hydroxylated monoclinic ZrO2 (001) facet with 7.5 μ-OH groups per nm², C atom (in C4H10Al; bonded to 3 H and C; one of 2 alike) of the adsorbed product of the step O-H* + AlEt3 → O-AlEt2* + C2H6, coverage 0.93 × 10¹⁴ cm⁻² by PBEsol ΔSCF on r2SCAN+rVV10 geometries (remark: its lab check passed, but had no case like this; the product may have lower forms) → C 1s core-level binding energy (CLBE, from the surface's pre-adsorption vacuum level, aligned to one measured peak) 289.17 eV
hydroxylated α-Al2O3(0001) surface with 5.1 terminal and 5.1 bridging OH groups per nm², C atom (in C3H9Si; bonded to 3 H and Si; one of 3 alike) of reacted SiMe3Cl (split into C3H9Si (on O) and Cl (on Al)), coverage 0.73 × 10¹⁴ cm⁻² by PBEsol ΔSCF on r2SCAN+rVV10 geometries (remark: its lab check passed, but had no case like this; other products may be lower) → C 1s core-level binding energy (CLBE, from the surface's pre-adsorption vacuum level, aligned to one measured peak) 290.41 eV
bare, unpassivated (111) Cu2O, C atom (in CH3; bonded to 3 H, and to O of the surface) of reacted AlMe2Cl (split into CH3AlCl (on Cu and O) and CH3O (with O from the slab, with no bond to the surface)), coverage 0.81 × 10¹⁴ cm⁻² by PBEsol ΔSCF on r2SCAN+rVV10 geometries (remark: its lab check passed, but had no case like this; another termination may be more stable; the surface is metastable, as it has a lower form; other products may be lower; less sure, as electrons probably drifted into a level that the hole pulls down) → C 1s core-level binding energy (CLBE, from the surface's pre-adsorption vacuum level, aligned to one measured peak) 291.60 eV
bare, unpassivated (110) InP, C atom (bonded to O and 2 C, and to P of the surface) of intact adsorbed hexafluoroacetylacetone (enol), coverage 0.68 × 10¹⁴ cm⁻² by HSE06 ΔSCF on r2SCAN+rVV10 geometries (remark: its lab check passed, but had no case like this) → C 1s core-level binding energy (CLBE, from the surface's pre-adsorption vacuum level, aligned to one measured peak) 291.92 eV
Si(100)-(2×1) with two Br atoms per dimer, one at each end, C atom (in CH3; bonded to 3 H, and to Si of the surface) of reacted AlMe2Cl (split into CH3AlBrCl (with Br from the slab, with no bond to the surface) and CH3 (on Si)), coverage 0.85 × 10¹⁴ cm⁻² by r2SCAN ΔSCF on r2SCAN+rVV10 geometries (remark: its lab check passed, but had no case like this; other products may be lower) → C 1s core-level binding energy (CLBE, from the surface's pre-adsorption vacuum level, aligned to one measured peak) 288.62 eV
hydroxylated MgO(111) surface with 13.1 bridging OH groups per nm², C atom (in C5H5MgO3; bonded to H, 2 C and Mg) of the adsorbed product of the step O-Mg(C5H5)* + O3 → O-Mg(C5H5O3)* (earlier: MgCp2 binds at O-H and loses Cp as CpH), coverage 1.09 × 10¹⁴ cm⁻² by HSE06 ΔSCF on r2SCAN+rVV10 geometries (remark: its lab check passed, but had no case like this; the product may have lower forms) → C 1s core-level binding energy (CLBE, from the surface's pre-adsorption vacuum level, aligned to one measured peak) 286.61 eV
bare C54-TiSi2(001), C atom (in C6MoO5; bonded to Mo, and to 2 Si and 2 Ti of the surface) of reacted Mo(CO)6 (split into C6MoO5 (on Si and Ti) and O (on Si and Ti)), coverage 0.64 per nm² by RPBE ΔSCF on r2SCAN+rVV10 geometries (remark: its lab check passed, but had no case like this; the thin slab distorts; the surface is metastable, as it has a lower form; other products may be lower) → C 1s BE (vs. EF, one-point calibration to experiment) 282.88 eV
dried amorphous SiO2 surface with strained, exposed Si and a free OH density of 1.4 nm⁻², C atom (bonded to 2 H, N and C; one of 4 alike) of intact adsorbed Zr(NEtMe)4, coverage 0.69 × 10¹⁴ cm⁻² by HSE06 ΔSCF on r2SCAN+rVV10 geometries (remark: its lab check passed, but had no case like this; one small patch, and a learned potential made the glass; the surface is metastable, as it has a lower form; at best metastable, as a reacted form is lower) → C 1s core-level binding energy (CLBE, from the surface's pre-adsorption vacuum level, aligned to one measured peak) 291.22 eV
clean, symmetrically dimerized (2×1) diamond(100) surface, C atom (bonded to H and 2 C, and to C of the surface; one of 3 alike) of intact adsorbed pyridine, coverage 0.99 × 10¹⁴ cm⁻² by r2SCAN ΔSCF on r2SCAN+rVV10 geometries → C 1s core-level binding energy (CLBE, from the surface's pre-adsorption vacuum level, aligned to one measured peak) 290.55 eV, C 1s core-level shift with respect to the substrate line -0.40 eV, initial-state term of ΔEB(C 1s) relative to the substrate line -0.87 eV, final-state (screening) contribution to the C 1s binding energy shift from the substrate line 0.47 eV
bare monoclinic HfO2(-111), C atom (bonded to 3 H and Al, and to Hf of the surface) of intact adsorbed AlMe3, coverage 0.76 per nm² by r2SCAN ΔSCF on r2SCAN+rVV10 geometries (remark: its lab check passed, but had no case like this) → C 1s core-level binding energy (CLBE, from the surface's pre-adsorption vacuum level, aligned to one measured peak) 288.63 eV
O-covered Mo(110) (0.50 ML, threefold sites, 2×1), C atom (in C8H21N2Si; bonded to 3 H and C; one of 6 alike) of reacted SiH2(NHtBu)2 (split into C8H21N2Si (on O) and H (on Mo)), coverage 0.55 × 10¹⁴ cm⁻² by r2SCAN ΔSCF on r2SCAN+rVV10 geometries (remark: its lab check passed, but had no case like this; other products may be lower) → C 1s BE (vs. EF, one-point calibration to experiment) 284.61 eV
bare Cu(100), C atom (in C2H6Al; bonded to 3 H and Al, and to Cu of the surface) of the adsorbed product of the step AlMe3 → AlMe2* + Me*, coverage 0.99 per nm² by r2SCAN ΔSCF on r2SCAN+rVV10 geometries (remark: its lab check passed, but had no case like this; the product may have lower forms) → C 1s BE (vs. EF, one-point calibration to experiment) 283.35 eV
anatase TiO2(101) fluorinated to 5.2 terminal and 5.2 bridging F per nm², C atom (bonded to 3 H and C; C-C 1.48 Å) of intact adsorbed acetylacetone (enol), coverage 0.86 × 10¹⁴ cm⁻² by HSE06 ΔSCF on r2SCAN+rVV10 geometries (remark: its lab check passed, but had no case like this; a bond of the surface opens) → C 1s core-level binding energy (CLBE, from the surface's pre-adsorption vacuum level, aligned to one measured peak) 292.25 eV
bixbyite-phase In2O3(111) after hydroxylation, with 3.4 OH/nm² in bridging positions, C atom (in C2H6InO3; bonded to 3 H and In) of the adsorbed product of the step O-InMe2* + O3 → O-InMe(CH2-OOOH)* (earlier: InMe3 binds at O-H and loses Me as CH4), coverage 0.56 × 10¹⁴ cm⁻² by PBEsol ΔSCF on r2SCAN+rVV10 geometries (remark: its lab check passed, but had no case like this; the product may have lower forms) → C 1s core-level binding energy (CLBE, from the surface's pre-adsorption vacuum level, aligned to one measured peak) 288.88 eV
(2×2)-O/Ru(0001) (0.25 ML, hcp hollow), C atom (bonded to H, 2 C and Pt) of intact adsorbed Pt(MeCp)Me3, coverage 0.99 × 10¹⁴ cm⁻² by r2SCAN ΔSCF on r2SCAN+rVV10 geometries (remark: its lab check passed, but had no case like this; partly dissociated, with a bond stretched by over 18%) → C 1s BE (vs. EF, one-point calibration to experiment) 283.60 eV
adsorbate-free hexagonal La2O3(0001), C atom (bonded to H, O and 2 C) of intact adsorbed iPrOH, coverage 0.83 × 10¹⁴ cm⁻² by PBEsol ΔSCF on r2SCAN+rVV10 geometries (remark: its lab check passed, but had no case like this; a little less sure, as it converged slowly) → C 1s core-level binding energy (CLBE, from the surface's pre-adsorption vacuum level, aligned to one measured peak) 291.09 eV